First-principles data

We ran r2SCAN + transition-state theory on interstitial H in amorphous InGaZnO4 (168-atom sample no. 6) (remark: a learned potential made the glass; the activation energy is too high, to judge by measurements) and found that its activation energy of the defect's diffusivity (charge +1, 100 to 400 °C) is 1.36 eV and its log10 of the diffusivity's Arrhenius prefactor in cm²/s (charge +1, 100 to 400 °C) is -1.7.
We ran r2SCAN meta-GGA on F on O's site next to F on O's site in monoclinic HfO2 [P21/c] (in its lowest form at each charge) (remark: not checked against measurements) and found that its relaxation volume (charge 0) is -3.1 Å³, its slope of the formation energy with tensile biaxial strain in the (001) plane (charge 0) is 48 meV/% and its slope of the formation energy with tensile strain under uniaxial stress along [100] (charge 0) is 79 meV/%.
We ran rev-vdW-DF2 on Cl substituting for one Ru atom 3.9 Å beneath the stepped Ru(10-15) surface and found that its height of Cl above the clean surface's top atoms is -4.38 Å, its displacement of Cl from the lattice site is 0.52 Å, its distance from Cl to the nearest Ru is 2.32 Å, its Bader charge of Cl is -0.42 e and its largest displacement of a host atom is 0.09 Å.
We ran HSE06-D3(BJ)//r2SCAN+rVV10 on the etch step (*O)SiF3 + HCl(g) + H2O(g) → *OH + H2O(g) + SiClF3(g) (HCl breaking the last Si-O back bond, with H2O as the proton's relay; once the site has reacted with 1 HF) on geminal-silanol-terminated α-quartz SiO2(0001) (9.7 OH nm⁻²) (1.44 nm² supercell) (remark: r2SCAN+rVV10 missed its lab check on barriers) and found that its transition-state energy (relative to the separated reactants) is 0.38 eV and its reverse barrier (from the adsorbed products) is 1.04 eV.
We ran r2SCAN+rVV10 on tetrakis(dimethylamido)molybdenum adsorbed on a full inhibitor layer of butanethiol (bound by BuSH → C4H9S* + ½ H2; 5.9 per nm²), less one molecule per cell, on Mo(110) (clean surface) (1.54 nm² surface unit cell) (remark: not checked against measurements; its electronic state is in doubt) and found that its molecular adsorption energy (negative if bound) is -0.52 eV.
When Si-doped tetragonal HfO2 (P42/nmc) with 3.12% of the cation sites substituted (zero pressure, one Hf31SiO64 SQS) is calculated with r2SCAN+rVV10 (remark: the cell is held, and may deform if free), the effective polar phonon frequency is 159 cm-1.
We ran RPBE//rev-vdW-DF2 on the loss of one H atom from adsorbed BH2 to the Ir(111) surface, leaving BH* and H* and found that its activation barrier from the adsorbed reactant is 0.00 eV.
When the etch step (*Si)2(*SiCl)Si• + IF5(g) → (*Si)2(*SiCl)SiF + IF4(g) (the dangling bond taking F from IF5) on Si(100)-(2×1), with one Cl on each dimer atom (1.18 nm² cell) is calculated with transition-state theory on r2SCAN+rVV10 (remark: this method missed its lab check on barriers; semilocal DFT tends to lower or remove radicals' barriers), the log10 of the rate of crossing the barrier in s⁻¹ (from the gas at 1 Torr, per free site, 250 °C) is 3.6 and the log10 of the rate of crossing the barrier in s⁻¹ (from the gas at 1 Torr, per free site, 600 °C) is 3.3.
We ran r2SCAN meta-GGA on hydrogen interstitial defect in amorphous In-Ga-Zn oxide of metal composition In:Ga:Zn = 4:2:3 (168-atom supercell, sample 1, E_F at the CBM, referenced to ½H2) (remark: a learned potential made the glass; the activation energy is too high, to judge by measurements) and found that its lowest formation energy plus long-range migration barrier (charge +1) is 0.10 eV.
When a Ga atom (bonded to 4 O at 1.80 to 1.92 Å) in In-Ga-O in the amorphous phase (In:Ga at. ratio 1:1) (non-defective cell, melt-quench realization 1) is calculated with r2SCAN meta-GGA (remark: such values missed their lab check; a learned potential made the glass), the quadrupole coupling C_Q of ⁷¹Ga is -22.2 MHz and the field-gradient asymmetry η is 0.35.
We ran r2SCAN+rVV10 on wurtzite AlN with 8.33% Be on the cation sublattice and 8.33% O on the anion sublattice (fully relaxed, one Al44Be4N44O4 SQS, uniform switching through the layered hexagonal (P6_3/mmc) structure) (remark: not checked against measurements) and found that its switching barrier is 220.6 meV per formula unit, its energy of the reversed state relative to the start, with the dopants left in place is -0.7 meV per formula unit and its spontaneous polarization (half the charge switched along c) is 133.8 μC/cm².